Calculated properties

[GFN1-xTB (tight binding)] 21R-SiC, +1.5% [0001] uniaxial strain: electron effective mass = 0.58 m_e; vs experiment: unstrained SiC (α, P63mc): electron mass 0.6 m_e (averaged effective mass)
[GLLB-SC] CdZn3Se4 (P-43m), on the lattice of CdZn3S4: electron effective mass = 0.14 m_e